DFT results

[B3LYP+SOC] Hg4Mg3Se7 (#160), 43% unlike-species pairs, R3m ordering (remark: doubtful: it includes the strain energy of another functional's geometry): total energy with respect to the R3m configuration with 14% unlike-atom pairs = 1.024 meV per atom
[r2SCAN] Ga2AlB2P5 (R3m), R3m order with 29% unlike pairs: total energy with respect to the R3m configuration with 14% unlike-atom pairs = 7.985 meV per atom